Simulation summary

We ran r2SCAN+rVV10//rev-vdW-DF2 on HCOOH* → COOH* + H* on Rh(211) precovered with 5.6 Cl/nm² (1.07 nm² cell) (remark: the same calculation in rev-vdW-DF2 missed its lab check on clean surfaces' barriers; the barrier may be too high, as the path starts above the reactants' lowest state; the slab's lower magnetic state isn't used) and found that its energy barrier for the surface reaction from the adsorbed initial state is 0.56 eV and its coverage-induced shift of the transition-state energy from its clean-surface value, both relative to the gas phase is 0.92 eV.
When a Zn atom (neighbours O at 1.91, 1.91 and 2.09 Å; H at 1.64 Å; nearest metal Zn at 3.05 Å; 1.64 Å from the defect) at interstitial H (charge -1; as H on metal; nearest metals Zn at 1.6 Å, In at 1.9 Å, In at 2.8 Å, Ga at 3.1 Å and In at 3.4 Å) in amorphous 3:2:1 indium-gallium-zinc oxide is calculated with r²SCAN (remark: not checked against measurements; a learned potential made the glass; usually not the lowest form at this charge; includes a lasting rearrangement of the glass; without the cell's charged background, about 0.2 eV higher per unit of positive charge; with the core hole its sign may differ), the initial-state Zn 1s binding energy relative to the average for zinc in the defect-free film is 0.39 eV and the initial-state Zn 1s core-level binding energy shift relative to the same atom in the defect-free structure is 0.72 eV.
We ran DD-PBE0 on r2SCAN geometries on interstitial Sb in amorphous SiBCN containing 8% H (mean over cells' lowest sites) (remark: not checked against measurements; the glass is a bond-switching model; the guest binds to a flaw of the glass in some cells; an electronic state is unsure; charge or spin leaves the guest in some cells) and found that its charge-state transition level (+/0) referenced to the VBM is 1.59 eV.
When a 5-atom Pt cluster on W(110), with half a layer of O in threefold hollows (2×1) (unreacted with the surface) is calculated with RPBE (remark: the same calculation in r2SCAN+rVV10 missed its lab check; a larger cell may hold a lower, longer shape; rests on an intact structure that is metastable against reacting with the surface; the flat form may be barely stable, or a saddle; the flat form isn't level), the E(heaped or upright) − E(flat-lying) is -0.26 eV.
When an O atom (neighbours Ga at 1.81 Å (which has 4 O), Ga at 1.82 Å (4 O), Zn at 2.07 Å (4 O); 3.41 Å from the defect) at an O vacancy (charge 0; the missing O was bonded to 2 Ga and 1 Zn; nearest metals Ga at 1.2 Å, Ga at 1.6 Å, Zn at 2.5 Å, Ga at 3.1 Å and Ga at 3.3 Å) in amorphous Ga-Zn-O with Ga:Zn = 5:1 (1 eV broadening, energy scale calibrated to ZnO's measured peak) is calculated with r2SCAN with a full core hole (remark: not checked against measurements; a learned potential made the glass), the absorption cross-section at the only O K-edge peak is 1.13 Mb.
We ran r2SCAN-D4//ωB97X-D3(BJ) on the gas-phase dissociative ionization e⁻ + Hf(NMe2)3(NEtMe) → Hf(NMe2)2(NEtMe) + NMe2⁺ (rearranged) + 2 e⁻ (remark: not checked against measurements) and found that its 0 K thermochemical threshold energy is 9.86 eV.
When the reaction CH3OH* → CH3O* + H* on Ru(10-15) precovered with 1.2 dmbd per nm² (1.69 nm² cell, dmbd: 2,3-dimethylbutadiene) is calculated with harmonic transition-state theory on rev-vdW-DF2 (remark: this method missed its lab check on clean surfaces' barriers), the 200 °C forward rate constant, log10(k/s⁻¹) is 10.1, the 300 °C forward rate constant, log10(k/s⁻¹) is 10.5, the 400 °C forward rate constant, log10(k/s⁻¹) is 10.9 and the log10(k_rev/s⁻¹) at 300 °C, per site at unit coverages is 1.4.
We ran r²SCAN on HfO2:Ag (Pca2₁, 6.25% cation-site substitution, 4.69% of O sites vacant for charge balance) (stress-free, one quasi-random Hf30Ag2O61 cell, uniform polarization reversal with oxygen crossing the cation planes, through Pbcm) (remark: the same calculation in r2SCAN+rVV10 missed its lab check; real films switch at far lower fields) and found that its homogeneous-switching coercive field from the path's steepest slope, forward is 25.8 MV/cm and its homogeneous-switching coercive field from the path's steepest slope, backward is 18.2 MV/cm.
We ran TASK on r2SCAN geometries on Ge (Fd-3m) with V on 0.781% of the Ge sites (3.4×10²⁰ cm⁻³) (periodic array of neutral dopants, at the undoped r2SCAN lattice, no spin-orbit coupling, conduction band edge taken at L) (remark: not checked against measurements) and found that its free holes per dopant is 1.
We ran r²SCAN on the recoil ejection of SiO from the surface of β-Si3N4 (10-10), starting from the bare surface, with 3 O in place of 2 N at 6.0 per nm² (kick along the outward normal to the group SiO as a whole with ligands that it shared with its neighbours, which has 3 Si-O and 1 O-Si bonds to the surface and whose Si lies 2.42 Å below the highest atom, 1.32 nm² cell at 0 K) (remark: on a coarse k-mesh that may miss the band edges) and found that its calculated VBM–CBM gap of the slab before the recoil kick is 4.75 eV.
We ran HSE06 on V_Si near the SiO2/4H-SiC(1-100) interface (2.1 Å into the 4H-SiC from interface 2, at a site bonded to 4 C) (remark: one site in one model; one charge is only metastable; this method missed its lab check) and found that its vertical -2-to--3 level measured from the valence band maximum of 4H-SiC is 3.60 eV, its lattice relaxation energy following the vertical -2 → -3 transition is 0.43 eV, its vertical -3-to--2 level measured from the valence band maximum of 4H-SiC is 2.72 eV, its lattice relaxation energy following the vertical -3 → -2 transition is 0.45 eV and its configuration-coordinate difference ΔQ between the -2 and -3 charge states is 1.0 amu^½ Å.
We ran HSE06 on a near-interface oxygen vacancy in the HfO2/Ga-terminated GaAs(001) stack (3.5 Å into the amorphous HfO2 from interface 2, the lower cation-terminated (001) face of GaAs against HfO2, at a site bonded to 2 Hf) (remark: one site in one model; one charge is only metastable; includes a wider rearrangement of the stack; the defect moves or rebonds away from this site; a lower structure may be missing; this method missed its lab check) and found that its +2/+1 CTL relative to the GaAs VBM is 2.53 eV, its depth of the (+2/+1) level below the GaAs conduction band minimum is -1.28 eV, its +2/+1 trap level above the valence band edge of amorphous HfO2 is 4.70 eV, its separation between the amorphous HfO2 conduction-band edge and the +2/+1 trap level, E_C − E_t is 0.85 eV, its +2/0 CTL relative to the GaAs VBM is 2.28 eV and its depth of the (+2/0) level below the GaAs conduction band minimum is -1.03 eV.
We ran r²SCAN on bromine in an interstitial position in cubic IrAl [Pm-3m, #221] (under 1 bar each of HBr and H2, if no compound forms) (remark: not checked against measurements; the real crystal is probably full of vacancies, unlike this ideal one; the small cell strains the interstitial, raising its energy) and found that its base-10 logarithm of the solid solubility of bromine at 100 °C in atoms per matrix atom is -162.5, its base-10 logarithm of the solid solubility of bromine at 400 °C in atoms per matrix atom is -92.1 and its base-10 logarithm of the solid solubility of bromine at 800 °C in atoms per matrix atom is -59.4.
When a free-standing (111) film of 5 cation layers cut from non-polar orthorhombic (Pbcn) Hf0.5Zr0.5O2 (indexed on a 4.9 × 5.7 × 5.2 Å cell, Hf and Zr in alternate planes, with 2 × (O replaced by NH) on each face per 48 Å² cell) is calculated with r2SCAN+rVV10 (remark: not checked against measurements; it may have no barrier to the lower form; sensitive to the arrangement of H; only metastable), the separation of cation layers 1 and 2 (layer 1 at the face with the higher vacuum level) is 3.000 Å, the separation of cation layers 2 and 3 (layer 1 at the face with the higher vacuum level) is 3.053 Å, the separation of cation layers 3 and 4 (layer 1 at the face with the higher vacuum level) is 3.050 Å and the separation of cation layers 4 and 5 (layer 1 at the face with the higher vacuum level) is 3.001 Å.
When a surface O atom (bonded to Ga, and to W of the adsorbate; 0.2 Å below the adsorbate-free surface's top heavy atom; one of 2 alike) beside the adsorbed product of the step O-H* + O-WF5* → (O)2WF4* + HF (earlier: WF6 binds at O-H and loses F as HF) on amorphous InGaZnO4 surface at a coverage of 6.9 OH per nm² (coverage 0.86 per nm²) is calculated with r2SCAN on r2SCAN+rVV10 geometries (remark: one small patch, and a learned potential made the glass; the surface is metastable, as it has a lower form; the product may have lower forms), the ground-state q_Bader(O) is -1.09 e and the atoms-in-molecules (AIM) charge on O with the core vacancy present and its charge counted is -0.68 e.
When a C atom (bonded to 3 H and C) of intact adsorbed RuCpEt(CO)2 on hydroxylated monoclinic ZrO2 (-111) facet with 4.5 μ-OH groups per nm² (coverage 0.75 per nm²) is calculated with r2SCAN on r2SCAN+rVV10 geometries, the ground-state q_Bader(C) is 0.03 e, the atoms-in-molecules (AIM) charge on C with the core vacancy present and its charge counted is -1.06 e and the adsorbate's uptake of Bader electrons in response to core ionisation (overstates the charge transfer) is 0.06.